DFT results

Within PBEsol, rhombohedral sodium chloride (R3m, rhombohedral) ((11-20) biaxial strain, ε = +3%) is found to have a strain energy per atom of 1.930 meV/atom and an average of the two in-plane principal stresses (tension taken as positive) of 0.512 GPa.
orthorhombic InGaPSb (P222_1, orthorhombic) ((001) biaxial strain, ε = +3%) was studied in PET-OMat-S+D3(BJ) (machine-learned potential), where its strain energy per atom equals 11.02 meV/atom and its average of the two in-plane principal stresses (tension taken as positive) equals 2.081 GPa.
Within EAM (force field), tetragonal Ni3Pt4Cu (P4/mmm, tetragonal) (under uniaxial strain of +3% in the [001] direction) is found to have a strain energy per atom of 2.643 meV/atom and a uniaxial normal stress (compression negative) of 2.353 GPa.
PbSnSeTe (P4mm) (+1.5% uniaxial strain along [001]) was studied in PBEsol, where its strain energy per atom equals 1.567 meV/atom and its uniaxial normal stress (compression negative) equals 1.074 GPa.
orthorhombic ScTe2 (Immm, orthorhombic) (under uniaxial strain of +1% in the [010] direction) was studied in PBEsol (remark: doubtful), where its strain energy per atom equals 0.963 meV/atom.
hexagonal barium nickelate (P6_3mc, hexagonal) ((0001) biaxial strain, ε = +1.5%) was studied in PET-MAD-S 1.6 (machine-learned potential) (remark: doubtful), where its strain energy per atom equals 3.946 meV/atom and its average of the two in-plane principal stresses (tension taken as positive) equals 3.068 GPa.
Ga2TeS (P-3m1) (+0.8% uniaxial strain along [1-100]) was studied in BEEF-vdW, where its strain energy per atom equals 0.209 meV/atom and its uniaxial normal stress (compression negative) equals 0.456 GPa.
Within PET-OMAD-S (machine-learned potential), L12 PdCu3 (under uniaxial strain of -1% in the [001] direction) is found to have a strain energy per atom of 0.309 meV/atom and a uniaxial normal stress (compression negative) of -0.789 GPa.
monoclinic Al7P6Sb (Cm, monoclinic) (+1.5% strain along the [010] axis, no transverse cell relaxation) was studied in GFN1-xTB (tight binding), where its strain energy per atom equals 1.913 meV/atom and its uniaxial normal stress (compression negative) equals 1.834 GPa.
tetragonal Nb5V2 (I4/mmm, tetragonal) ((001) biaxial strain, ε = -2.4%) was studied in SevenNet-l3i5 (machine-learned potential), where its strain energy per atom equals 8.659 meV/atom and its average of the two in-plane principal stresses (tension taken as positive) equals -3.298 GPa.
Within rigid-ion Morse (force field), tetragonal SiGeO4 (I-4, tetragonal) (+1.8% [100]/[001] shear strain) (remark: doubtful) is found to have a strain energy per atom of 1.200 meV/atom and a shear stress component of 1.131 GPa.
Within PBEsol, PbTe (P63/mmc) (+1% uniaxial strain along [0001]) is found to have a strain energy per atom of 0.450 meV/atom and a uniaxial normal stress (compression negative) of 0.444 GPa.
Ti3Si5C8 (P3m1) (-2% biaxial strain in the (11-20) plane) was studied in PBEsol, where its strain energy per atom equals 12.06 meV/atom and its average of the two in-plane principal stresses (tension taken as positive) equals -8.137 GPa.
rhombohedral Ca6MoWO12 (R-3, rhombohedral) (+3% strain along the [11-20] axis, no transverse cell relaxation) was studied in r2SCAN, where its strain energy per atom equals 7.207 meV/atom and its uniaxial normal stress (compression negative) equals 5.754 GPa.
HfV2Ta6C6 (Immm) (-2.4% biaxial strain in the (010) plane) was studied in PBEsol, where its strain energy per atom equals 23.65 meV/atom and its average of the two in-plane principal stresses (tension taken as positive) equals -13.40 GPa.
Within CHGNet 0.3.0 (machine-learned potential), monoclinic Ti3Si5Ge (C2, monoclinic) (under uniaxial strain of -1.5% in the [100] direction) is found to have a strain energy per atom of 0.687 meV/atom and a uniaxial normal stress (compression negative) of -0.969 GPa.
hexagonal Ti2GaN (P6_3/mmc, hexagonal) (+1.6% strain along the [1-100] axis, no transverse cell relaxation) was studied in PET-MAD-S 1.6 (machine-learned potential), where its strain energy per atom equals 2.621 meV/atom and its uniaxial normal stress (compression negative) equals 4.045 GPa.
LaZn2 (Imma) (+1.5% biaxial strain in the (010) plane) was studied in PET-MAD-S 1.6 (machine-learned potential), where its strain energy per atom equals 2.210 meV/atom and its average of the two in-plane principal stresses (tension taken as positive) equals 1.058 GPa.
Within PBEsol, hexagonal tungsten disilicide (under uniaxial strain of -0.8% in the [1-100] direction) is found to have a strain energy per atom of 1.114 meV/atom and a uniaxial normal stress (compression negative) of -3.322 GPa.
tetragonal potassium uranate (I4/mmm, tetragonal) ((100) biaxial strain, ε = +2%) was studied in r2SCAN, where its strain energy per atom equals 6.319 meV/atom and its average of the two in-plane principal stresses (tension taken as positive) equals 2.688 GPa.
CuHg2InS4 (Cm) (-3.6% biaxial strain in the (100) plane, other dimensions held) was studied in vdW-DF-C09, where its strain energy per atom equals 24.41 meV/atom and its average of the two in-plane principal stresses (tension taken as positive) equals -5.006 GPa.
tetragonal LaCrCl2F4 (I4/mmm, tetragonal) ((001) biaxial strain, ε = -1%) was studied in MACE-MPA-0 (machine-learned potential), where its strain energy per atom equals 2.790 meV/atom and its average of the two in-plane principal stresses (tension taken as positive) equals -1.918 GPa.
Within CHGNet 0.3.0 (machine-learned potential), brookite titanium dioxide (+4.5% [010]/[001] shear strain) is found to have a strain energy per atom of 3.805 meV/atom and a shear stress component of 2.595 GPa.
Within PBEsol, orthorhombic silver aluminum sulfide (Pna2_1, orthorhombic) (under uniaxial strain of +3% in the [001] direction) is found to have a strain energy per atom of 5.190 meV/atom and a uniaxial normal stress (compression negative) of 2.720 GPa.
Within r2SCAN, tetragonal RhCo4Ga5 (P4/mmm, tetragonal) (+1% strain along the [001] axis, no transverse cell relaxation) (remark: doubtful) is found to have a strain energy per atom of 0.809 meV/atom and a uniaxial normal stress (compression negative) of 2.162 GPa.
Within MACE-MPA-0 (machine-learned potential), monoclinic CdSn5Te6 (C2/m, monoclinic) ((001) biaxial strain, ε_∥ = +3%, ε_⊥ = 0) is found to have a strain energy per atom of 14.93 meV/atom and an average of the two in-plane principal stresses (tension taken as positive) of 2.379 GPa.
Within r2SCAN, orthorhombic dichromium boride (Fddd, orthorhombic) (under uniaxial strain of +4.5% in the [100] direction) is found to have a strain energy per atom of 27.53 meV/atom and a uniaxial normal stress (compression negative) of 20.75 GPa.
Within PET-OMat-S (machine-learned potential), hexagonal CaLaPt2Ni6B2 (P6/mmm, hexagonal) ((0001) biaxial strain, ε_∥ = +2%, ε_⊥ = 0) is found to have a strain energy per atom of 10.85 meV/atom and an average of the two in-plane principal stresses (tension taken as positive) of 6.008 GPa.
Within PET-OMAD-S (machine-learned potential), tetragonal MgPd5Al4 (P4/mmm, tetragonal) ((100) biaxial strain, ε = -1%) is found to have a strain energy per atom of 0.881 meV/atom and an average of the two in-plane principal stresses (tension taken as positive) of -1.026 GPa.
Within r2SCAN, trigonal Hg3Zn5S6Te2 (P3m1, trigonal) (under uniaxial strain of -1% in the [0001] direction) is found to have a strain energy per atom of 0.683 meV/atom and a uniaxial normal stress (compression negative) of -0.908 GPa.
Within r2SCAN, SrCaAg2AsP (P-3m1) (+3% biaxial strain in the (0001) plane) is found to have a strain energy per atom of 20.66 meV/atom and an average of the two in-plane principal stresses (tension taken as positive) of 4.615 GPa.
tetragonal TiAu4 (I4/m, tetragonal) ((001) biaxial strain, ε = +2%) was studied in HSEsol, where its strain energy per atom equals 2.258 meV/atom and its average of the two in-plane principal stresses (tension taken as positive) equals 1.366 GPa.